Relaxed structures from a DFT study of interstitial Ag at the 90° Shockley partial in Si (Fd-3m)

They can include metastable forms and reference structures, such as a clean host or a free molecule. Learned potentials proposed many of the starting structures, and made any amorphous part.

The defect in the dipole's cell (AgSi576, charge -1), relaxed in r2SCAN:
577
Lattice="18.8433 -18.9121 -0.0004 21.0148 18.9121 -0.0003 0 0 15.3992" pbc="T T T"
Si 16.446 -13.016 0.039
Si 23.084 -12.989 0.043
Si 18.66 -12.219 0.036
Si 25.257 -12.145 0.041
Si 11.912 -9.836 0.011
Si 25.236 -9.806 -0.002
Si 7.473 -6.656 0.044
Si 9.703 -5.789 0.04
Si 30.651 3.438 0.026
Si 30.683 5.836 0.014
Si 32.914 6.69 0.005
Si 26.246 9.055 0.001
Si 28.484 9.86 0.027
Si 15.177 12.169 0.049
Si 21.769 12.183 0.016
Si 17.358 12.984 0.025
Si 23.979 12.987 0.035
Si 21.01 -16.159 0.087
Si 16.55 -15.377 0.081
Si 9.698 -3.374 0.061
Si 31.907 -2.882 0.127
Si 5.087 -2.753 0.09
Si 38.045 -0.41 0.136
Si 2.559 0.405 0.129
Si 35.818 0.4 0.126
Si 35.345 2.737 0.077
Si 8.644 2.897 0.127
Si 4.341 3.569 0.094
Si 17.273 15.33 0.06
Si 23.894 15.346 0.068
Si 19.451 16.138 0.077
Si 4.793 -0.393 0.223
Si 9.097 0.619 0.521
Si 32.397 -0.642 0.602
Si 11.36 0.629 1.424
Si 15.737 -0.402 1.698
Si 28.888 -0.438 1.75
Si 24.654 0.395 1.737
Si 19.888 -3.559 1.84
Si 13.147 -3.481 1.823
Si 15.445 -2.749 1.824
Si 22.123 -2.748 1.838
Si 34.474 -0.525 1.801
Si 22.394 -0.396 1.775
Si 17.995 0.388 1.767
Si 18.273 2.738 1.827
Si 24.945 2.743 1.844
Si 11.772 2.911 1.787
Si 20.507 3.544 1.843
Si 13.984 3.598 1.81
Si 13.003 -13.046 1.921
Si 15.267 -9.89 1.924
Si 21.943 -9.852 1.922
Si 28.517 -9.793 1.877
Si 17.501 -9.091 1.916
Si 10.801 -9.026 1.947
Si 24.14 -9.032 1.918
Si 30.735 -6.773 1.882
Si 17.544 -6.72 1.879
Si 24.17 -6.685 1.885
Si 13.081 -5.863 1.876
Si 19.777 -5.921 1.876
Si 26.377 -5.895 1.873
Si 26.462 -3.549 1.854
Si 28.674 -2.792 1.878
Si 27.237 3.486 1.855
Si 34.004 3.483 1.919
Si 14.047 5.938 1.852
Si 20.62 5.903 1.876
Si 27.316 5.865 1.893
Si 16.253 6.702 1.875
Si 22.853 6.692 1.887
Si 9.68 6.802 1.867
Si 16.28 9.045 1.916
Si 22.895 9.053 1.918
Si 11.897 9.821 1.876
Si 25.125 9.843 1.931
Si 18.477 9.851 1.919
Si 20.664 12.958 1.944
Si 17.689 -16.2 2.009
Si 19.877 -15.372 2.008
Si 19.776 -13.016 1.964
Si 15.265 -12.278 1.952
Si 21.974 -12.207 1.962
Si 10.821 -6.623 1.953
Si 32.923 -6.001 1.995
Si 6.32 -5.888 1.975
Si 6.255 -3.517 2.009
Si 35.044 -2.802 2.004
Si 8.473 -2.651 2.022
Si 1.519 -0.408 2.035
Si 39.161 0.373 2.028
Si 31.698 2.65 2.011
Si 5.438 2.764 2.029
Si 7.564 3.66 2.039
Si 7.504 5.993 1.97
Si 29.573 6.635 1.954
Si 29.595 9.036 1.954
Si 18.45 12.205 1.955
Si 25.11 12.212 1.96
Si 20.587 15.297 1.971
Si 22.768 16.136 1.998
Si 32.898 -3.679 2.074
Si 31.054 0.349 2.224
Si 5.823 0.418 2.193
Si 8.099 -0.312 2.381
Si 12.374 -0.308 3.419
Si 14.664 0.401 3.597
Si 27.791 0.355 3.649
Si 12.027 -2.651 3.74
Si 19.069 -0.411 3.698
Si 25.58 -0.4 3.717
Si 21.32 0.399 3.71
Si 14.989 2.747 3.727
Si 10.77 3.761 3.738
Si 18.608 -9.894 3.843
Si 25.219 -9.828 3.845
Si 14.154 -9.07 3.84
Si 20.825 -9.082 3.839
Si 27.415 -9.048 3.804
Si 14.19 -6.686 3.804
Si 20.863 -6.72 3.805
Si 27.418 -6.728 3.796
Si 29.635 -6.043 3.796
Si 16.443 -5.918 3.797
Si 23.076 -5.908 3.803
Si 29.643 -3.736 3.791
Si 16.545 -3.553 3.755
Si 23.174 -3.552 3.771
Si 18.804 -2.764 3.761
Si 25.388 -2.756 3.768
Si 33.792 0.735 3.77
Si 28.295 2.682 3.818
Si 21.589 2.751 3.766
Si 17.21 3.534 3.755
Si 23.847 3.541 3.776
Si 17.316 5.891 3.795
Si 23.957 5.903 3.809
Si 10.775 6.067 3.779
Si 12.992 6.748 3.78
Si 19.531 6.694 3.805
Si 26.208 6.676 3.824
Si 12.998 9.071 3.803
Si 19.568 9.052 3.839
Si 21.787 9.836 3.849
Si 21.005 -16.171 3.936
Si 16.431 -15.51 3.899
Si 16.396 -13.106 3.875
Si 23.077 -13.001 3.891
Si 18.617 -12.266 3.876
Si 25.248 -12.162 3.888
Si 11.91 -9.86 3.868
Si 7.474 -6.657 3.896
Si 9.704 -5.79 3.891
Si 9.7 -3.375 3.912
Si 5.082 -2.753 3.948
Si 35.083 2.78 3.879
Si 4.335 3.558 3.943
Si 30.669 5.817 3.911
Si 32.912 6.654 3.876
Si 26.247 9.055 3.853
Si 15.201 9.832 3.85
Si 28.485 9.858 3.881
Si 15.182 12.164 3.906
Si 21.765 12.192 3.883
Si 17.352 13.015 3.885
Si 23.978 12.989 3.891
Si 23.89 15.347 3.927
Si 17.3 15.377 3.936
Si 19.531 16.046 3.926
Si 31.761 -2.845 3.981
Si 38.303 -0.559 3.958
Si 2.507 0.385 4.018
Si 8.646 2.897 3.977
Si 30.621 3.416 3.952
Si 4.761 -0.396 4.095
Ag 36.181 0.426 4.117
Si 31.14 -0.591 4.408
Si 9.102 0.62 4.371
Si 11.365 0.629 5.273
Si 28.928 -0.656 5.402
Si 15.738 -0.403 5.548
Si 17.998 0.386 5.619
Si 11.772 2.912 5.637
Si 28.515 -9.795 5.726
Si 30.73 -6.78 5.729
Si 17.548 -6.713 5.726
Si 24.14 -6.718 5.733
Si 26.341 -5.952 5.718
Si 13.082 -5.866 5.725
Si 19.779 -5.919 5.726
Si 19.884 -3.559 5.693
Si 26.384 -3.623 5.697
Si 13.148 -3.483 5.673
Si 28.585 -2.939 5.69
Si 15.446 -2.75 5.675
Si 22.114 -2.75 5.696
Si 22.34 -0.396 5.662
Si 24.567 0.411 5.65
Si 18.273 2.735 5.677
Si 24.921 2.753 5.715
Si 20.507 3.542 5.695
Si 27.209 3.508 5.74
Si 13.984 3.598 5.66
Si 14.046 5.938 5.701
Si 20.62 5.901 5.727
Si 16.253 6.699 5.726
Si 22.854 6.69 5.739
Si 9.68 6.801 5.716
Si 11.898 9.816 5.728
Si 17.67 -16.207 5.821
Si 19.863 -15.381 5.843
Si 13.048 -12.991 5.825
Si 19.764 -13.025 5.805
Si 15.296 -12.245 5.791
Si 21.962 -12.221 5.806
Si 15.282 -9.869 5.764
Si 21.928 -9.868 5.769
Si 17.511 -9.079 5.761
Si 24.122 -9.058 5.765
Si 10.802 -9.03 5.8
Si 10.823 -6.626 5.803
Si 32.905 -5.962 5.817
Si 6.322 -5.89 5.827
Si 34.97 -2.727 5.832
Si 27.305 5.88 5.761
Si 7.503 5.992 5.819
Si 29.564 6.644 5.826
Si 16.28 9.041 5.767
Si 29.593 9.042 5.814
Si 22.896 9.051 5.771
Si 25.126 9.842 5.783
Si 18.475 9.851 5.768
Si 18.446 12.205 5.801
Si 25.112 12.211 5.812
Si 20.66 12.962 5.827
Si 32.843 -3.624 5.889
Si 6.258 -3.518 5.861
Si 8.476 -2.651 5.872
Si 34.445 -0.404 5.909
Si 39.114 0.362 5.919
Si 31.894 2.662 5.869
Si 5.439 2.764 5.878
Si 34.093 3.568 5.861
Si 7.565 3.661 5.889
Si 20.583 15.302 5.872
Si 22.763 16.139 5.866
Si 1.49 -0.41 5.973
Si 5.83 0.419 6.043
Si 8.103 -0.312 6.229
Si 32.193 0.323 6.258
Si 12.376 -0.308 7.27
Si 27.984 0.301 7.377
Si 14.666 0.402 7.449
Si 25.701 -0.407 7.511
Si 27.416 -6.734 7.646
Si 29.635 -6.05 7.648
Si 16.446 -5.918 7.647
Si 29.633 -3.747 7.629
Si 16.544 -3.553 7.608
Si 23.181 -3.544 7.626
Si 18.802 -2.764 7.616
Si 25.399 -2.755 7.615
Si 12.028 -2.651 7.59
Si 19.052 -0.41 7.564
Si 21.293 0.402 7.589
Si 28.356 2.65 7.631
Si 14.987 2.748 7.578
Si 21.58 2.753 7.625
Si 17.209 3.531 7.605
Si 23.836 3.548 7.642
Si 10.769 3.761 7.588
Si 17.316 5.887 7.644
Si 10.774 6.067 7.63
Si 12.992 6.746 7.631
Si 16.545 -15.381 7.745
Si 16.442 -13.018 7.722
Si 23.075 -13 7.738
Si 18.656 -12.223 7.725
Si 25.247 -12.163 7.738
Si 18.626 -9.862 7.692
Si 11.913 -9.845 7.729
Si 25.217 -9.83 7.695
Si 14.161 -9.068 7.689
Si 20.84 -9.066 7.69
Si 27.414 -9.052 7.656
Si 7.475 -6.654 7.749
Si 14.193 -6.684 7.654
Si 20.872 -6.707 7.657
Si 23.084 -5.901 7.655
Si 9.706 -5.791 7.741
Si 35.331 2.76 7.748
Si 23.952 5.909 7.668
Si 19.529 6.692 7.654
Si 26.202 6.686 7.686
Si 32.918 6.677 7.746
Si 12.996 9.067 7.654
Si 19.568 9.05 7.687
Si 26.245 9.062 7.71
Si 15.193 9.844 7.689
Si 21.788 9.829 7.704
Si 28.485 9.862 7.737
Si 15.162 12.181 7.732
Si 21.77 12.182 7.741
Si 17.336 13.014 7.719
Si 23.98 12.988 7.742
Si 21.004 -16.165 7.779
Si 9.702 -3.375 7.762
Si 31.755 -2.859 7.835
Si 5.088 -2.752 7.799
Si 37.932 -0.407 7.794
Si 35.639 0.401 7.774
Si 8.645 2.898 7.827
Si 30.686 3.374 7.777
Si 4.335 3.561 7.79
Si 30.692 5.793 7.751
Si 23.896 15.346 7.778
Si 17.235 15.373 7.752
Si 19.424 16.149 7.762
Si 2.559 0.402 7.881
Si 4.795 -0.393 7.957
Si 9.1 0.62 8.221
Si 31.232 -0.593 8.278
Si 11.364 0.63 9.123
Si 29.01 -0.624 9.232
Si 15.734 -0.403 9.403
Si 19.891 -3.553 9.546
Si 26.416 -3.6 9.545
Si 13.149 -3.482 9.523
Si 28.625 -2.911 9.536
Si 15.446 -2.751 9.526
Si 22.125 -2.745 9.549
Si 22.397 -0.395 9.496
Si 17.989 0.387 9.48
Si 24.658 0.395 9.462
Si 18.267 2.737 9.531
Si 11.771 2.914 9.488
Si 20.498 3.545 9.549
Si 13.984 3.601 9.511
Si 15.312 -12.228 9.646
Si 15.288 -9.856 9.619
Si 21.939 -9.856 9.62
Si 28.516 -9.793 9.578
Si 17.519 -9.069 9.614
Si 24.133 -9.046 9.617
Si 30.737 -6.778 9.582
Si 17.553 -6.706 9.579
Si 24.155 -6.704 9.584
Si 13.084 -5.865 9.575
Si 19.785 -5.913 9.579
Si 26.359 -5.935 9.57
Si 24.95 2.743 9.552
Si 27.249 3.481 9.561
Si 14.044 5.942 9.554
Si 20.615 5.903 9.578
Si 27.322 5.861 9.597
Si 16.252 6.703 9.57
Si 22.848 6.693 9.594
Si 9.681 6.803 9.568
Si 16.277 9.046 9.605
Si 22.894 9.051 9.626
Si 11.9 9.818 9.58
Si 25.122 9.849 9.635
Si 18.473 9.855 9.61
Si 18.442 12.21 9.636
Si 17.689 -16.158 9.683
Si 19.887 -15.362 9.695
Si 13.078 -13.021 9.658
Si 19.778 -13.007 9.657
Si 21.975 -12.209 9.658
Si 10.804 -9.022 9.655
Si 10.824 -6.621 9.656
Si 32.917 -5.969 9.668
Si 6.321 -5.883 9.677
Si 32.858 -3.634 9.733
Si 6.258 -3.514 9.712
Si 34.995 -2.753 9.697
Si 8.477 -2.648 9.723
Si 39.043 0.396 9.704
Si 31.944 2.652 9.727
Si 5.439 2.766 9.728
Si 34.168 3.519 9.679
Si 7.565 3.662 9.74
Si 7.502 5.993 9.67
Si 29.581 6.627 9.665
Si 29.601 9.032 9.659
Si 25.111 12.216 9.664
Si 20.645 12.993 9.653
Si 20.549 15.349 9.68
Si 22.746 16.144 9.696
Si 1.438 -0.407 9.753
Si 34.63 -0.403 9.777
Si 5.844 0.424 9.903
Si 8.113 -0.309 10.088
Si 32.339 0.316 10.098
Si 12.374 -0.308 11.119
Si 28.049 0.316 11.23
Si 14.66 0.402 11.299
Si 12.028 -2.651 11.44
Si 19.075 -0.409 11.408
Si 25.754 -0.4 11.361
Si 21.33 0.399 11.425
Si 14.986 2.747 11.428
Si 10.771 3.764 11.439
Si 18.635 -9.851 11.545
Si 25.223 -9.823 11.547
Si 14.165 -9.061 11.542
Si 20.85 -9.056 11.542
Si 27.42 -9.043 11.508
Si 14.195 -6.679 11.506
Si 20.883 -6.697 11.509
Si 27.429 -6.722 11.498
Si 29.649 -6.036 11.502
Si 16.448 -5.913 11.499
Si 23.098 -5.891 11.507
Si 29.66 -3.73 11.481
Si 16.547 -3.549 11.459
Si 23.201 -3.534 11.476
Si 18.807 -2.761 11.467
Si 25.425 -2.743 11.465
Si 28.387 2.663 11.474
Si 21.587 2.752 11.467
Si 17.206 3.538 11.456
Si 23.845 3.538 11.474
Si 17.312 5.895 11.493
Si 23.956 5.899 11.508
Si 10.774 6.07 11.482
Si 19.526 6.697 11.503
Si 26.205 6.678 11.517
Si 12.991 6.754 11.486
Si 12.995 9.078 11.512
Si 19.565 9.055 11.532
Si 15.2 9.832 11.536
Si 21.781 9.845 11.547
Si 21.003 -16.161 11.632
Si 16.561 -15.356 11.611
Si 16.455 -12.998 11.579
Si 23.078 -12.996 11.591
Si 18.669 -12.211 11.579
Si 25.25 -12.158 11.59
Si 11.923 -9.853 11.572
Si 7.475 -6.653 11.592
Si 9.704 -5.784 11.589
Si 9.702 -3.373 11.611
Si 5.077 -2.75 11.643
Si 38.024 -0.397 11.647
Si 35.793 0.416 11.62
Si 35.363 2.761 11.606
Si 30.73 3.374 11.628
Si 4.336 3.563 11.642
Si 30.709 5.793 11.598
Si 32.943 6.66 11.583
Si 26.247 9.056 11.55
Si 28.483 9.865 11.574
Si 15.181 12.163 11.575
Si 21.757 12.204 11.576
Si 17.354 12.997 11.571
Si 23.971 12.996 11.588
Si 17.269 15.348 11.604
Si 23.881 15.355 11.621
Si 19.447 16.151 11.612
Si 31.8 -2.883 11.693
Si 2.497 0.395 11.695
Si 8.647 2.901 11.678
Si 4.756 -0.393 11.784
Si 9.116 0.625 12.071
Si 31.4 -0.605 12.153
Si 11.371 0.633 12.974
Si 29.126 -0.588 13.076
Si 15.735 -0.403 13.248
Si 22.419 -0.392 13.345
Si 17.993 0.389 13.319
Si 24.689 0.396 13.311
Si 11.775 2.915 13.337
Si 28.521 -9.783 13.432
Si 17.557 -6.702 13.43
Si 24.172 -6.689 13.436
Si 30.741 -6.746 13.448
Si 13.083 -5.864 13.426
Si 19.789 -5.909 13.428
Si 26.38 -5.912 13.421
Si 26.453 -3.573 13.396
Si 13.148 -3.482 13.374
Si 19.899 -3.549 13.395
Si 28.671 -2.865 13.386
Si 15.445 -2.75 13.376
Si 22.136 -2.741 13.397
Si 18.271 2.739 13.377
Si 24.949 2.746 13.391
Si 20.504 3.545 13.393
Si 27.237 3.494 13.386
Si 13.986 3.601 13.361
Si 14.047 5.94 13.402
Si 20.617 5.905 13.424
Si 27.315 5.871 13.435
Si 16.252 6.706 13.424
Si 22.852 6.69 13.434
Si 9.683 6.81 13.42
Si 11.899 9.841 13.439
Si 17.69 -16.158 13.55
Si 13.091 -13.013 13.51
Si 19.78 -13.004 13.513
Si 15.32 -12.22 13.504
Si 21.978 -12.203 13.512
Si 15.292 -9.849 13.472
Si 21.945 -9.848 13.473
Si 17.523 -9.065 13.466
Si 10.802 -9.017 13.491
Si 24.142 -9.034 13.468
Si 10.823 -6.618 13.5
Si 32.944 -5.996 13.512
Si 6.321 -5.888 13.521
Si 35.04 -2.759 13.537
Si 34.192 3.528 13.537
Si 7.506 5.999 13.522
Si 29.568 6.652 13.49
Si 16.278 9.049 13.462
Si 22.895 9.05 13.462
Si 29.595 9.048 13.496
Si 18.478 9.846 13.463
Si 25.124 9.843 13.478
Si 18.45 12.197 13.492
Si 25.11 12.212 13.505
Si 20.649 12.992 13.505
Si 20.554 15.348 13.539
Si 19.888 -15.36 13.553
Si 32.917 -3.674 13.575
Si 6.256 -3.517 13.554
Si 8.475 -2.65 13.568
Si 1.454 -0.404 13.618
Si 34.821 -0.384 13.571
Si 39.065 0.399 13.591
Si 31.976 2.669 13.591
Si 5.44 2.768 13.577
Si 7.565 3.666 13.589
Si 22.75 16.145 13.553
Si 5.839 0.424 13.725
Si 8.109 -0.311 13.92
Si 32.599 0.365 13.878
Si 12.374 -0.307 14.97
Si 28.117 0.337 15.091
Si 14.663 0.402 15.148
Si 19.068 -0.409 15.249
Si 25.798 -0.398 15.21
Si 16.446 -5.916 15.349
Si 16.546 -3.551 15.307
Si 23.21 -3.531 15.323
Si 18.804 -2.761 15.312
Si 12.025 -2.651 15.289
Si 25.439 -2.737 15.315
Si 21.319 0.401 15.259
Si 14.989 2.748 15.277
Si 28.353 2.692 15.301
Si 21.59 2.753 15.314
Si 17.209 3.536 15.305
Si 23.85 3.541 15.321
Si 10.769 3.76 15.287
Si 17.315 5.893 15.344
Si 10.775 6.066 15.33
Si 12.993 6.747 15.331
Si 18.631 -9.858 15.397
Si 14.16 -9.065 15.393
Si 20.846 -9.058 15.393
Si 27.434 -9.013 15.359
Si 14.194 -6.682 15.357
Si 20.883 -6.699 15.357
Si 27.457 -6.682 15.353
Si 23.098 -5.888 15.355
Si 29.671 -5.943 15.365
Si 29.706 -3.603 15.36
Si 23.956 5.904 15.356
Si 19.529 6.695 15.354
Si 26.208 6.676 15.369
Si 12.999 9.068 15.355
Si 19.567 9.053 15.387
Si 15.199 9.836 15.396
Si 21.788 9.83 15.39
